Compound  System  Method  Remark  Result
AlMe3 adsorbed on bare β-Ga2O3(010)  coverage 0.73 per nm², intact  RPA@PBEsol//r2SCAN+rVV10  not checked against measurements; partly dissociated, with a bond stretched by over 18%; counts from the monomer, though the vapour can be largely dimers; the surface is metastable, as it has a lower form; at best metastable, as a reacted form is lower in r2SCAN+rVV10  adsorption energy, negative when adsorption is favourable -2.35 eV
a single Ir adatom at an A step (with a square microfacet), with Ti in every second site of its edge, of Ir(111)  -  transition-state theory on RPBE with r2SCAN+rVV10's prefactor  the same calculation in r2SCAN+rVV10 missed its lab check on barriers; the added element's arrangement is assumed; the prefactor is assumed, and may be tenfold off; only a scale, as the barrier is under 3 kT  rate constant k(400 °C) per path for descent of the step by the exchange mechanism 1.4e+11 s⁻¹
4H-SiC(0001), with one OH on each top Si atom  etch step (*C)3Si(OH) + HF(g) → (*C)2SiF(OH) + *CH (HF breaking the Si-C back bond), 0.98 nm² cell  HSE06-D3(BJ)//r2SCAN+rVV10 with a ωB97M-V cluster correction  r2SCAN+rVV10 missed its lab check on barriers; on the hexagonally stacked one of this polytype's two terraces  E_act (adsorbed reactants → TS) 3.58 eV; transition-state energy relative to the separated reactants 3.14 eV; reverse activation energy 1.63 eV
OH-terminated amorphous Ta2O5 (4.7 OH nm⁻²)  reaction Ru(tmm)(CO)3 → Ru(tmm)(CO)2* + CO (Ru(tmm)(CO)3 = tricarbonyl(trimethylenemethane)ruthenium) at a full inhibitor layer of (dimethylamino)trimethylsilane (bound by SiMe3(NMe2) + H* → SiC3H9* + C2H7N; 3.9 per nm²), less one molecule per cell,, 1.27 nm² cell, gas at 10 Pa  transition-state theory on HSE06-D3(BJ)//r2SCAN+rVV10  not checked against measurements; one patch of a glass that a learned potential made; the slab has a lower form; with estimated vibrations  Arrhenius activation energy at 250 °C, relative to the adsorbed state 2.14 eV; log10 of the first-order rate constant for reaction of the adsorbed species, in s⁻¹, at 250 °C -7.9; log10 of the backward rate constant (s⁻¹) at 250 °C 10.7; decadic logarithm of the reaction probability per incident molecule at 250 °C -21.2
a Si dangling bond (backed by two Ge and one O) near the interface of HfO2/SiO2 on Si0.75Ge0.25(001) strained to Si  0.4 Å into the Si0.75Ge0.25 from interface 4, the lower (001) face of Si0.75Ge0.25 against SiO2, total charge 0, reaction: Si-H + H2O → Si-OH + H2  r2SCAN+rVV10  one path at one site in one model; not checked against measurements  relative energy of the initial configuration (zero: neutral passivated defect alone + gaseous H2O) -1.58 eV; energy at the top of the reaction barrier, taking the isolated uncharged passivated site plus H2O in vacuum as zero 0.86 eV
NEt3 adsorbed on bare Ru(0001)  coverage 0.99 per nm², intact  rev-vdW-DF2  the same calculation in r2SCAN+rVV10 missed its lab check  adsorption energy, negative when adsorption is favourable -1.23 eV
gas-phase dissociative electron attachment e⁻ + Ru(CO)(CNMe) → Ru(CO)⁻ + CNMe  CNMe: methyl isocyanide  r2SCAN-D4//ωB97X-D3(BJ)  not checked against measurements; a ground state's spin is unsure  thermodynamic threshold energy at 0 K 0.86 eV
bare molybdenum(110)  reaction Si(nPr)(OMe)3 → SiC5H13O2* + CH2O* + H* (in which further bonds part too; Si(nPr)(OMe)3 = trimethoxy(propyl)silane), 1.12 nm² cell  rev-vdW-DF2//r2SCAN+rVV10  not checked against measurements; other bonds change too  E(adsorbed products) − E(separated reactants), with the surface annealed -3.03 eV